Q: What does r2SCAN+rVV10 give for Ba5In2Sb6 (Pbam)?
A: The largest principal value of the r2SCAN BTE lattice thermal conductivity tensor at 300 K is 1.60 W/mK.

Task: estimate the r2SCAN+rVV10 result for Cl3NdY (C2/m).
Answer: largest principal value of the r2SCAN BTE lattice thermal conductivity tensor at 300 K 6.41 W/mK

Task: estimate the r2SCAN result for V2SiO5 (P-1) (temperature: 300) (remark: without scattering by spins).
Answer: largest principal value of the r2SCAN BTE lattice thermal conductivity tensor at 300 K 14.63 W/mK, average lattice thermal conductivity κL at 300 K without isotope scattering (Boltzmann transport equation, r2SCAN) 13.32 W/mK, κL along a at 300 K (BTE, r2SCAN) 12.32 W/mK, phonon thermal conductivity along b at 300 K from r²SCAN Boltzmann transport calculations 14.36 W/mK and κph ∥ c (300 K, BTE, r2SCAN) 13.40 W/mK

Task: estimate the r2SCAN+rVV10 result for kesterite Cu2SiTe4Zn (temperature: 300).
Answer: largest principal value of the r2SCAN BTE lattice thermal conductivity tensor at 300 K 8.82 W/mK, average lattice thermal conductivity κL at 300 K without isotope scattering (Boltzmann transport equation, r2SCAN) 8.90 W/mK, Γ_4ph/Γ_total of heat-carrying phonons at 300 K (r2SCAN, BTE) 14.4 %, r2SCAN BTE mean free path Λ50 at 50% thermal conductivity accumulation at 300 K 144.5 nm, κL along a at 300 K (BTE, r2SCAN) 8.82 W/mK and phonon thermal conductivity along b at 300 K from r²SCAN Boltzmann transport calculations 8.82 W/mK